First-principles data

[r2SCAN meta-GGA] cubic Al8YLa7O24 (No. 221): per-atom electron population of the occupied Al(3p) states = 0.6, DOS-weighted average of E − E_VBM over occupied Al 3p states = -4.06 eV, per-atom electron population of the occupied O(2p) states = 5.0, DOS-weighted average of E − E_VBM over occupied O 2p states = -2.28 eV
[r2SCAN meta-GGA] cubic CoMnCrSi (No. 216): spectral reflectance R(λ) at 450 nm = 57 %, spectral reflectance R(λ) at 550 nm = 54 %, spectral reflectance R(λ) at 633 nm = 49 %, spectral reflectance R(λ) at 650 nm = 50 %
[r2SCAN meta-GGA] tetragonal AgCu3Mg4 (No. 123): N(EF) = 0.29 per eV per atom
[r2SCAN meta-GGA] trigonal AlZnLiF6 (No. 163): C11 = 136 GPa, C12 = 64.1 GPa, C13 = 25.0 GPa, C33 = 73.9 GPa, C44 = 23.4 GPa, C15 = -6.9 GPa